We ran DFT (r2SCAN) on Ac2Hg3Ga5 in P-4m2 and found that its formation enthalpy is -0.5 eV/atom.
When Cs2Ge2Br3Cl3 in P3m1 is calculated with r2SCAN+rVV10, the lowest optical phonon frequency at Γ is 29 1/cm and the maximum zone-center phonon frequency with LO-TO splitting is 280 1/cm.
We ran DFT (r2SCAN) on Ti6CoPb2 in P-62m and found that its formation enthalpy is -0.2 eV/atom.
We ran Boltzmann equation in r2SCAN on wolframite-type ScTaO4 in P2/c (temperature: 300) and found that its r²SCAN-calculated mean κ_ph at 300 K is 9.53 W/m·K, its 300 K lattice thermal conductivity (LTC) in the lowest-κ direction from r2SCAN Boltzmann transport calculations is 7.02 W/m·K, its κ_L,max/κ_L,min at 300 K (r2SCAN, BTE) is 1.71, its mean fractional phonon linewidth at T = 300 K from r²SCAN Boltzmann transport calculations is 1.6 % and its relative coherence contribution to the lattice thermal conductivity at 300 K (BTE, r2SCAN) is 4 %.
We ran r2SCAN+rVV10 on PbBeF4 in I-4 and found that its density ρ is 6.92 g/cm^3 and its atomisation energy per atom is 4.80 eV/atom.
When BaZnB2O5 in C2 is calculated with DFT (r2SCAN) (remark: without LO-TO splitting), the highest phonon wavenumber at q = 0 (without LO–TO splitting) is 1349 1/cm.
When RuIrP in F-43m (wavelength: 450, thickness: 10) is calculated with DFT (PBEsol), the smallest eigenvalue of the plasma frequency tensor is 8.19 eV, the power reflection coefficient at 450 nm is 48 %, the localised surface plasmon Q factor (−ε_1/ε_2) for 450 nm light is 0.02, the lightness in CIE L*a*b* colour space is 73, the CIELAB a* is 15 and the b* value is 0.00.
We ran DFT-LDA on CsTa3Te3 in P21/m and found that its magnetic moment is 0.0 μB/atom.